Computed values

According to vdW-DF2, AlMe2Cl adsorbed on W(110), with half a layer of O in threefold hollows (2×1) (0.88 intact molecules per nm²) (remark: not checked against measurements; counts from the monomer, though the vapour can be largely dimers; at best metastable, as a reacted form is lower in r2SCAN+rVV10) has an E_slab+ads − E_slab − E_ads,free of -1.31 eV.
According to rev-vdW-DF2, substitutional Sb at the Al site 2.2 Å below the Al/Rh-terminated RhAl(110) surface (remark: this method missed its lab check on pure metals) has a substitutional impurity formation energy (μ_Sb set by gaseous SbH3 minus 3/2 H2, μ_Al by bulk solid Al) of 0.80 eV and a segregation energy relative to the equivalent site 4.3 Å below the surface (negative if this site is favored) of -0.54 eV.
At the scalar-relativistic PBE0 level, a free pair of neutral carbon and manganese atoms (lowest state found, E(AB) − E(A) − E(B)) (remark: not checked against measurements) shows a two-body interaction energy at 0.1 Å separation of 10763.7 eV, a two-body interaction energy at 0.125 Å separation of 7518.7 eV, a two-body interaction energy at 0.15 Å separation of 5497.3 eV, a two-body interaction energy at 0.2 Å separation of 3169.4 eV, a two-body interaction energy at 0.25 Å separation of 1956.8 eV and a two-body interaction energy at 0.3 Å separation of 1281.1 eV.
According to rev-vdW-DF2, scission of CH3OH* into CH2OH* and H* on Si-terminated MnP-type RhSi(011) (cell axes ordered b < a < c) (remark: this method missed its lab check) has a barrier height from the adsorbed reactant to the transition state of 1.40 eV and an energy of the activated complex relative to the reactant in the gas phase of 0.51 eV.
According to HSE06 on r2SCAN+rVV10 geometries, wurtzite GaN containing 33.3 at.% yttrium relative to total cations (Ga32Y16N48 SQS (one configuration), (0001) film strained biaxially by 0%, homogeneous +P to -P or reverse switching through the layered hexagonal structure) has a calculated E_gap (at the transition state) of 2.66 eV.
At the r2SCAN meta-GGA level, interstitial H in amorphous In2O3 (charge +1, as a hydroxyl whose O is bonded to In at 2.23 Å, In at 2.32 Å, In at 2.33 Å, with the next O 2.29 Å from H) (remark: a learned potential made the glass; this method's wavenumbers just missed their lab check) shows an ω(O-H), harmonic stretch of 3672 cm⁻¹, an O–H bond length of 0.970 Å and a Bader net charge on hydrogen of 0.56 e.
According to DFT (PBEsol), graphene with an adsorbed Mg_3 cluster (non-reacted adsorption configuration) (remark: the same calculation in r2SCAN+rVV10 missed its lab check; the heaped form may be barely stable, or a saddle) has an energy of the heaped or upright form less the flat-lying form of 0.03 eV.
According to TASK, interstitial H near the a-Al2O3/a-InGa3Zn2O8 interface (0.6 Å inside a-Al2O3 from interface 1, O coordination number 1 (q = +1) and 2 (q = -1)) (remark: one site in one model; a metastable level in HSE06; the H stays a proton, with its electrons on the stack's own atoms; the same calculation in HSE06 missed its lab check) has an E(0/-1) − E_V, with E_V of amorphous InGa3Zn2O8 of 1.33 eV.
At the RPBE//r2SCAN+rVV10 level, the reaction Fe(acac)* + Cl* + Hacac(g) → Fe(acac)2* + HCl(g) at a top Fe atom (originally bonded to 5 Cl) on FeCl2(10-14) (1.50 nm² surface cell) (remark: not checked against measurements; its electronic state is in doubt) shows a ligand uptake energy (negative = exothermic) of 1.06 eV.
At the ωB97X-D3(BJ) level, the gas-phase reaction MoOCl4 + SiF(OH)(OSiH3)2 → Mo(OSiF(OSiH3)2)(OH)Cl4 (second reactant: a molecular model of a silanol beside a fluoride; surface modeled: silica) shows a Hirshfeld charge at the Mo center of the product of 0.86 e.
At the r2SCAN+rVV10 level, AlMe2Cl adsorbed on amorphous Si3N4 with 4.3 F and 4.3 NH per nm² (0.86 intact molecules per nm²) (remark: not checked against measurements; one small patch, and a learned potential made the glass; the surface is metastable, as it has a lower form) shows an adsorption energy relative to half a free dimethylaluminum chloride molecule, [AlMe2Cl]2 of -0.60 eV.
At the HISS level, a single oxygen vacancy flanked by 2 N that substitute for 2 O, near the interface of amorphous HfO2 on amorphous InGa3Zn2O8 (0.7 Å into the a-InGa3Zn2O8 from interface 1) (remark: one site in one model; the glass itself may hold the carrier; the defect moves or rebonds away from this site; includes a wider rearrangement of the stack; the same calculation in HSE06 missed its lab check) shows an E(+3/+2) − E_V, with E_V of amorphous InGa3Zn2O8 of 2.84 eV, an E(+3/0) − E_V, with E_V of amorphous InGa3Zn2O8 of 2.86 eV and an E(+2/0) − E_V, with E_V of amorphous InGa3Zn2O8 of 2.86 eV.
At the r2SCAN meta-GGA level, the Mg(B) defect in cubic BAs (remark: this charge state isn't settled) shows a Mg local moment for q = 0 (PAW sphere) of 0.03 μB.
At the r2SCAN on HSE06 geometries level, Cr on Hf's site in monoclinic HfO2 (P21/c) (charge 0, spin 1, about C1 symmetry, nucleus: Cr with 6 O at 1.80 to 2.28 Å, part of the defect and with the most spin) (remark: not checked against measurements) shows a ⁵³Cr quadrupole coupling constant of 20.1 MHz.
At the binary-encounter-Bethe (BEB) theory on Hartree-Fock orbitals with an ωB97M-V threshold level, gaseous Se(NH2)(OiPr) (name: amido(isopropoxo)selenium) (remark: not checked against measurements) shows a peak total electron-impact ionisation cross-section of 15.6 Å² and an electron kinetic energy at the ionisation cross-section peak (E_peak) of 76 eV.
At the r2SCAN with HSE06 band edges level, the Zn(Ga) defect in monoclinic GaAl7N8 (No. 8) (chemically ordered alloy) (remark: a further charge may be stable; this method missed its lab check) shows a most positive stable charge of 0.00 e and a lowest stable charge state q of -1 e.
At the r2SCAN+rVV10 level, the reaction BH3(g) → BH2* + H* (dissociative adsorption; BH2 goes to the Si atom and H to the P atom) at the two atoms of one dimer (bare Si and bare P) on clean Si(001)-2x1 (2.36 nm² surface cell) (remark: not checked against measurements) shows an E_ads before reaction (negative = bound) of -1.70 eV and a reaction energy ΔE, separated reactants → product of -1.16 eV.
At the transition-state theory on optB88-vdW//r2SCAN+rVV10 level, the reaction TiCl4 → TiCl4* (between the inhibitors) at a full inhibitor layer of acetylacetone (enol) (bound by Hacac → C5H7O2* + ½ H2; 3.4 per nm²), less one molecule per cell, on clean (100)-oriented TiN surface (10 Pa gas pressure, 1.78 nm² cell) (remark: not checked against measurements; from a constrained structure, not a true saddle; the adsorbed precursor is ionized, so this holds only at about one per cell; the top may be a constrained point on the way into the layer; with estimated vibrations) shows a log10[k(250 °C)/s⁻¹] for the adsorbed precursor state reacting of 10.8.
According to r2SCAN+rVV10, one Pd atom on free-standing monolayer 1H-WSe2 with one Se vacancy in the upper face (at the transition state for passing through) has an atom height above the monolayer mid-plane of -0.93 Å, a Bader partial charge of palladium of -0.33 e, a Hirshfeld moment on Pd of 0.00 μB, a total magnetisation of 0 μB, a shortest palladium–tungsten distance of 2.36 Å and a shortest palladium–selenium distance of 2.38 Å.
According to r2SCAN meta-GGA, an O atom (bonded to 1 In, 2 Ga and 1 Zn; 3.13 Å from the defect) at interstitial H (charge -1; as a hydroxyl; nearest metals Zn at 2.3 Å, Zn at 2.6 Å, In at 2.9 Å, In at 3.0 Å and In at 3.3 Å) in InGaZnO4 in a low-density amorphous state at 5.24 g/cm³ (remark: not checked against measurements; a learned potential made the glass; metals trap two of the electrons, and in HSE06 such forms are almost never as stable as charge +1; without the cell's charged background, about 0.2 eV higher per unit of positive charge; with the core hole its sign may differ) has a ΔE_B(O 1s, initial state) with respect to the pristine-film O average of -0.14 eV and an initial-state O 1s core-level binding energy shift relative to the same atom in the defect-free structure of -0.10 eV.
At the harmonic transition-state theory on rev-vdW-DF2 level, the reaction IrCp(CO)2* → Ir(CO)2* + (Cp)* on Al/Ir-terminated IrAl(110) (remark: this method missed its lab check on barriers; DFT didn't follow the whole path) shows a log10 of the forward rate coefficient in s⁻¹ at 200 °C of 8.4, a log10 of the forward rate coefficient in s⁻¹ at 300 °C of 9.2, a log10 of the forward rate coefficient in s⁻¹ at 400 °C of 9.8, a log₁₀(k_−1/s⁻¹), reverse step, per site with θ = 1 for each reacting adsorbate, T = 300 °C of 7.0 and a log10 of the fraction of gas-phase collisions with the surface that lead to reaction at 300 °C of 0.0.
According to HSE06 hybrid DFT, one added water molecule (whole or as two hydroxyls) in amorphous In-Ga-Zn oxide (In:Ga:Zn = 4:2:3) (mean over sites beside voids, Fermi level at the conduction band minimum, against water vapour) (remark: a learned potential made the glass; not checked against measurements, and a related check on crystals missed; without dispersion) has a formation energy (charge 0, as two hydroxyls) of -0.88 eV and a formation energy (charge 0, as a whole molecule) of -0.30 eV.
According to rev-vdW-DF2, CCHCCHCH(C)O adsorbed on Ru(10-15) (remark: this method missed its lab check) has a formation energy E_f with respect to gaseous CH4, H2O and H2 of 5.91 eV.
At the one-shot HSE06 on r2SCAN+rVV10 orbitals and geometries level, a freestanding (110)-oriented tetragonal ZrO2 (P42/nmc) thin film with a thickness of 6 cation layers (indices based on a 3.6 × 3.6 × 5.2 Å unit cell, 2×1 supercell, no adsorbates, symmetry imposed) (remark: not checked against measurements; keeps its phase only while its symmetry is held) shows an E_surf (mean of both faces) of 1.62 J/m² and a ΔE vs. bulk monoclinic (P21/c) of 542.7 meV per cation.